DFT results

Within r2SCAN, Li2Ba2US5 in C2/m is found to have a magnitude of the spin contribution to the uranium magnetic moment in the presence of SOC of 1.79 μ_B. Within r²SCAN+rVV10, Sn₂SrSe₄ in #62 is found to have an effective mass of electrons of 0.67 m₀. Within r2SCAN, Co₅Hf₃B₂ in #127 is found to have a mean net atomic charge of Hf from Bader analysis of 1.59 e, a mean net atomic charge of Co from Bader analysis of -0.69 e and a mean net atomic charge of B from Bader analysis of -0.66 e. TaCo4Al5 in P4/mmm was studied in r2SCAN, where its calculated band gap with SOC equals 0.00 eV. Bi₂AuBa₂ in #12 was studied in HSE06, where its calculated band gap with SOC equals 0.00 eV. Within r2SCAN, SnCu₅P in #123 is found to have an interband contribution to ε2 at 3 eV of 17 and an interband contribution to ε2 at 5 eV of 7.4. Y2Zn2Sn in P4/mbm was studied in r2SCAN, where its Sn 5p PDOS per atom integrated over occupied states equals 3.5 and its occupied Sn 5p band center relative to the Fermi level equals -2.66 eV. CrMo₅ in #65 was studied in r2SCAN, where its Mo-4d N(EF) per eV per Mo atom equals 0.42 and its Cr-3d N(EF) per eV per Cr atom equals 0.52. NpU₂K₃O₉ in #164 was studied in r²SCAN+U, where its calculated minimum vertical gap between the valence and conduction bands equals 1.63 eV and its calculated band gap with SOC equals 1.24 eV. Within r2SCAN, Pt₂CaBa₃O₉ in #15 is found to have a magnitude of the spin contribution to the platinum magnetic moment in the presence of SOC of 0.00 μ_B and a net spin moment with SOC of 0.00 μB per formula unit. LaNiCu2 in P-1 was studied in r2SCAN, where its ρ × λ (worst axis) equals 25.3 ×10⁻¹⁶ Ω m². NpVF6 in Fm-3m was studied in r²SCAN+U, where its effective mass of electrons equals 48.00 m₀. Within r2SCAN, Al₅MgSc₆ in #65 is found to have a real part of the dielectric function at 633 nm of -2.4 and an imaginary dielectric function ε2(633 nm) of 30. MoVEu₂O₈ in #82 was studied in r2SCAN, where its minimum vanadium–oxygen bond distance d_min equals 1.73 Å, its minimum molybdenum–oxygen bond distance d_min equals 1.77 Å and its minimum europium–oxygen bond distance d_min equals 2.46 Å. CuAgSr₂F₈ in #2 was studied in HSE06, where its magnitude of the largest Cu magnetic moment within atomic spheres equals 0.81 μ_B and its magnitude of the largest Ag magnetic moment within atomic spheres equals 0.62 μ_B. Within r²SCAN shifted to the HSE06 gap, pyrochlore thulium titanate is found to have a direct absorption onset at α = 10 μm⁻¹ of 4.72 eV, a 589 nm absorption coefficient due to k-conserving transitions of 0.00 per μm and a limiting efficiency of a 0.5-micrometre-thick solar cell based on the direct absorption spectrum of 0.0 %. Within r2SCAN, CaY4Se5 in R-3m is found to have a zz component of the Ca electric-field-gradient tensor in its principal axis system of -0.10 ×10²¹ V/m², an EFG asymmetry parameter η at the Ca site of 0.00, a magnitude of the Ca quadrupole coupling constant of 0.102 MHz and a max. NQR freq. (Ca) of 0.022 MHz. CaNpP₂O₈ in #5 was studied in r2SCAN, where its Js equals 0.23 T. MgZrSn in Pnma was studied in r2SCAN, where its small-sphere absorption in water over the 400–700 nm range equals 13 μm²/μm³ and its small-sphere absorption in water over the 700–1350 nm range equals 5.2 μm²/μm³. Pa₂Ag₂BaO₇ in #71 was studied in r2SCAN, where its minimum protactinium–oxygen bond distance d_min equals 2.11 Å, its minimum silver–oxygen bond distance d_min equals 2.29 Å and its minimum barium–oxygen bond distance d_min equals 2.89 Å. PaSc₂Cs₂S₆ in #12 was studied in r²SCAN+rVV10, where its net spin moment equals 0.1 μB/atom. Within r²SCAN+rVV10, Bi₅Pd₃Ca₂ in #36 is found to have an atomic volume of 25 Å^3/atom. Within r2SCAN, GaFe₃V in #63 is found to have a V 3d PDOS per atom integrated over occupied states of 3.9, an occupied V 3d band center relative to the Fermi level of -2.34 eV, a Fe 3d PDOS per atom integrated over occupied states of 6.8, an occupied Fe 3d band center relative to the Fermi level of -2.72 eV, a Ga 4s PDOS per atom integrated over occupied states of 1.3 and an occupied Ga 4s band center relative to the Fermi level of -7.83 eV. Within r²SCAN shifted to the HSE06 gap, Sr(BF4)F in C2/c is found to have a direct absorption onset at α = 1 μm⁻¹ of 8.37 eV, a calculated E_onset − Eg of 0.29 eV, a direct absorption onset at α = 10 μm⁻¹ of 10.88 eV, a 589 nm absorption coefficient due to k-conserving transitions of 0.00 per μm and a limiting efficiency of a 0.5-micrometre-thick solar cell based on the direct absorption spectrum of 0.0 %.